First-principles data

Compound & System & Functional & Remark & Result \\
\hline
gaseous NH2CH2CH2CH2CH2 & - & ωB97M-V//ωB97X-D3(BJ) & not checked against measurements & adiabatic ionization potential with rearrangement of the cation 5.09 eV \\
gaseous CoOF & name: fluorooxocobalt & B2GP-PLYP-D3(BJ)//ωB97X-D3(BJ) & not checked against measurements; a ground state's spin is unsure & adiabatic ionisation potential (AIP) 12.00 eV \\
gaseous AlCl2(NEt2) & name: dichloro(diethylamido)aluminium & PBE0-D3(BJ)//ωB97X-D3(BJ) & not checked against measurements & adiabatic ionisation potential (AIP) 7.90 eV; EA_ad 0.79 eV; vertical detachment energy of the anion 1.88 eV \\
gaseous S2 & name: disulfur & CCSD(T)//ωB97X-D3(BJ) & - & adiabatic ionisation potential (AIP) 9.32 eV; EA_ad 1.65 eV \\
gaseous NiCl2(OH2) & name: aquadichloronickel & B2GP-PLYP-D3(BJ)//ωB97X-D3(BJ) & not checked against measurements & adiabatic ionisation potential (AIP) 10.19 eV; vertical first electron affinity 2.50 eV; EA (adiabatic, anion made up of loosely associated fragments) 3.00 eV; vertical detachment energy (VDE) of the anion as a loosely bound fragment complex 3.97 eV \\
gaseous GaF & name: gallium monofluoride & PBE0-D3(BJ)//ωB97X-D3(BJ) & not checked against measurements & adiabatic ionisation potential (AIP) 10.49 eV \\
gaseous ZrI4 & name: zirconium tetraiodide & CCSD(T)//ωB97X-D3(BJ) & not checked against measurements & adiabatic ionisation potential (AIP) 9.30 eV; EA_ad 2.05 eV \\
gaseous GaMe2(nPr) & name: dimethyl(propyl)gallium & B2GP-PLYP-D3(BJ)//ωB97X-D3(BJ) & not checked against measurements & adiabatic ionisation potential (AIP) 8.01 eV \\